First-principles data

Task: estimate the BEEF-vdW result for the point defect Ru_{Fe} (next to 8 Fe) in D03 Fe₃Al (1 of 24 replaced).
Answer: mean density of states in a window of roughly ±0.4 eV centred on E_F 0.986 states/eV per atom, spin polarization ratio near the Fermi energy -43.56 %, net spin magnetization integrated over the cell 49.28 μB and highest spin magnetic moment among all atomic sites 2.431 μB

Task: estimate the HSE06 hybrid DFT result for CoCrFeO₄ (Imma, orthorhombic) (remark: not the ground state).
Answer: mean density of states in a window of roughly ±0.4 eV centred on E_F 0.000 states/eV per atom and highest spin magnetic moment among all atomic sites 4.032 μB

Task: estimate the DFT (PBEsol) result for Co3GaAl2In (C2/m).
Answer: mean density of states in a window of roughly ±0.4 eV centred on E_F 0.575 states/eV per atom, spin polarization ratio near the Fermi energy 1.88 %, highest spin magnetic moment among all atomic sites 0.300 μB and mixing energy relative to Co₃GaAl₃ and Co₃GaIn₃ in the R3̄m structure 38.14 meV/atom

Task: estimate the r2SCAN meta-GGA result for Sr₂PdCu₄Sb₃ (C222, orthorhombic).
Answer: mean density of states in a window of roughly ±0.4 eV centred on E_F 0.274 states/eV per atom

Q: What does r2SCAN meta-GGA give for Rh₃Cu (I4/mmm, tetragonal)?
A: The mean density of states in a window of roughly ±0.4 eV centred on E_F is 1.404 states/eV per atom.

Task: estimate the HSE06 hybrid DFT result for Nb₃MoCo₂Cu₂ (P4mm, tetragonal).
Answer: mean density of states in a window of roughly ±0.4 eV centred on E_F 0.695 states/eV per atom

Q: What does HSE06 hybrid DFT give for the point defect V_{Rh}[0] in Rh₂Pd₇ (P3̄1m, trigonal) (27-atom supercell)?
A: The mean density of states in a window of roughly ±0.4 eV centred on E_F is 1.180 states/eV per atom.

Q: What does r2SCAN meta-GGA give for the point defect S_{P} in YFe₂GeP (I4mm, tetragonal) (1 of 5 replaced)?
A: The mean density of states in a window of roughly ±0.4 eV centred on E_F is 0.560 states/eV per atom.

Task: estimate the r2SCAN meta-GGA result for the point defect P_{Sb} in BaAuSbSe₃ (P2₁/m, monoclinic) (1 of 4 replaced).
Answer: mean density of states in a window of roughly ±0.4 eV centred on E_F 0.100 states/eV per atom

Q: What does r2SCAN meta-GGA give for Sc3Rh4Cu (R-3m)?
A: The mean density of states in a window of roughly ±0.4 eV centred on E_F is 0.402 states/eV per atom.

Q: What does mBEEF give for the point defect F_{N} (next to 4 Hf and 2 W) in HfW₃N₂ (P4mm, tetragonal) (1 of 8 replaced)?
A: The mean density of states in a window of roughly ±0.4 eV centred on E_F is 0.385 states/eV per atom.

Q: What does vdW-DF2 give for V2AlC MAX phase (P63/mmc)?
A: The mean density of states in a window of roughly ±0.4 eV centred on E_F is 0.564 states/eV per atom.

Task: estimate the HLE17 result for the point defect Cᵢ[0] in HfTi₂Si₂ (P4/mbm, tetragonal) (30-atom supercell).
Answer: mean density of states in a window of roughly ±0.4 eV centred on E_F 0.714 states/eV per atom

Q: What does DFT (PBEsol) give for Ti₃CuZn₂ (P4/mmm, tetragonal)?
A: The mean density of states in a window of roughly ±0.4 eV centred on E_F is 1.119 states/eV per atom.

Task: estimate the TASK result for Pt₂AuCu₅ (I4/mmm, tetragonal).
Answer: mean density of states in a window of roughly ±0.4 eV centred on E_F 0.342 states/eV per atom

Q: What does DFT (PBEsol) give for the point defect Zn_{Mg} in MgLaSn₂ (I4̄2m, tetragonal) (1 of 8 replaced)?
A: The mean density of states in a window of roughly ±0.4 eV centred on E_F is 0.337 states/eV per atom.